Calculated properties

formula; space group; system; theory; remark; result; experiment
ScIn2AlO6; No. 12; -; GGA-PBEsol; without LO-TO splitting; highest zone-center phonon frequency 692 cm⁻¹; -
Mo2Co2PtNi; No. 123; -; GGA-PBEsol; -; formation energy 0.1 eV per atom; -
RbCs2P; Fm-3m; -; GGA-PBEsol; -; volume 37 Å³ per atom; -
Ag2ZnPbS4; No. 82; -; GGA-PBEsol; without LO-TO splitting; highest zone-center phonon frequency 293 cm⁻¹; -
wurtzite beryllia; No. 186; -2.25% uniaxial strain along [0001]; HSE; -; computed smallest direct gap 9.601 eV; unstrained BeO (P63mc): band gap 10.5 eV
TiPdGe; No. 189; -0.5% uniaxial strain along [11-20]; GGA-PBEsol; -; computed band gap 0.0 eV; -
Mo3WN4; No. 187; +1.6% uniaxial strain along [11-20]; HSE; -; "density of states within about 0.2 eV of the Fermi level 0.377 states/eV per atom; energy relative to the unstrained cell 4.419 meV/atom; uniaxial stress, positive in tension 8.733 GPa"; -
CaZnSi2N4; No. 82; -; HSE; -; computed band gap 4.1 eV; -
PbZnSSe; P63mc; at 1 GPa; r²SCAN+rVV10; -; lowest optical phonon at the zone centre (negative if imaginary) 20.75 cm⁻¹; -
Pb5Si3; No. 38; -; PET-OMAD-S (machine-learned potential); -; volume 32 Å³ per atom; -
AlBAs2; No. 160; -; HSE; -; computed smallest direct gap 1.371 eV; -
Na4In2PSb; No. 38; -; HSE12s; -; computed band gap 0.0 eV; -
W2B (ditungsten boride); No. 140; +3% uniaxial strain along [100]; PET-OMAD-S (machine-learned potential); -; lowest optical phonon at the zone centre (negative if imaginary) 14.13 cm⁻¹; -
In2Al4N3As3; P3m1; -; r²SCAN+SOC; -; density of states within about 0.4 eV of the Fermi level 0.060 states/eV per atom; -
Cu2SiCl6; No. 146; -; LDA; -; mean electron effective mass 0.49 electron masses; -
KMg4SbBi2; No. 123; -; r²SCAN; without LO-TO splitting; highest zone-center phonon frequency 269 cm⁻¹; -